Calculations on Pd2Si (P-62m) with r2SCAN yield an electronic density of states near the Fermi level (within about 0.2 eV) of 0.201 states/eV per atom.
Calculations on cubic VSrO₃ (Pm3̄m) with AM05+U yield an electronic density of states near the Fermi level (within about 0.2 eV) of 0.291 states/eV per atom, a spin polarization near E_F of 100 % and a largest on-site spin moment of 1.130 μ_B.
With r2SCAN, we obtain for intermetallic FeCo₂Ga₄ (I4/mmm) (+1.2% equibiaxial strain in (001)) (remark: doubtful) an electronic density of states near the Fermi level (within about 0.2 eV) of 0.297 states/eV per atom, a spin polarization near E_F of -62.81 % and a largest on-site spin moment of 1.829 μ_B.
With PBEsol, we obtain for iron cobalt sulfide (Fe₃CoS₆) (R3̄) an electronic density of states near the Fermi level (within about 0.2 eV) of 0.973 states/eV per atom, a spin polarization near E_F of -47.42 % and a largest on-site spin moment of 0.810 μ_B.
Calculations on intermetallic Y₃PdAg₂ (P4/mmm) with r2SCAN yield an electronic density of states near the Fermi level (within about 0.2 eV) of 0.738 states/eV per atom, a G_Hill of 31.82 GPa, a Young's modulus (Voigt–Reuss–Hill average) of 84.14 GPa, a c11 of 125.8 GPa, a c12 of 54.61 GPa and a c13 of 58.55 GPa.
With LDA, we obtain for TaPd3Si5 (Imm2) an electronic density of states near the Fermi level (within about 0.2 eV) of 0.479 states/eV per atom.
With HSE06, we obtain for intermetallic ZrTa₂Fe₃ (P4/mmm) an electronic density of states near the Fermi level (within about 0.2 eV) of 0.547 states/eV per atom, a spin polarization near E_F of -7.20 % and a largest on-site spin moment of 2.706 μ_B.
Calculations on La2NiCu (Fm-3m) with r2SCAN yield an electronic density of states near the Fermi level (within about 0.2 eV) of 0.846 states/eV per atom, a mean carrier speed at the Fermi energy of 3.883 10⁵ m/s and an energy relative to the P21/m phase of 71.23 meV/atom.